reactant adduct in the vapor-phase protolysis step Ti(NH₂)₂Br₂ + NH₃ → Ti(NH₂)₃Br + HBr, singlet state / ωB97X-D3(BJ) / H–Br distance (bond formed in the reaction): 3.08 Å / H-Br MBO (bond formed on reaction): 0.00
the transition state of the gas-phase protolysis Ta(OH)3Br2 + H2O → Ta(OH)4Br + HBr, singlet path, step 1 of 2 / ωB97X-D3(BJ) / H–Br distance (bond formed in the reaction): 2.05 Å / H-Br MBO (bond formed on reaction): 0.24
transition state for the gas-phase addition reaction RuOF₄ + HBr → Ru(OH)BrF₄, along the triplet reaction path / ωB97X-D3(BJ) (remark: spin-contaminated) / length of the H-Br bond being cleaved: 1.58 Å / MBO(H–Br) for the breaking bond: 0.65 / length of the developing ruthenium–bromine bond: 2.57 Å / BO_Mayer(Ru–Br) of the forming bond: 0.71 / length of the developing hydrogen–oxygen bond: 1.43 Å / BO_Mayer(H–O) of the forming bond: 0.25
reactant adduct in the vapor-phase protolysis step WBr₅ + HCOOH → W(HCOO)Br₄ + HBr, calculated as a doublet / ωB97X-D3(BJ) / H–Br distance (bond formed in the reaction): 2.15 Å / H-Br MBO (bond formed on reaction): 0.16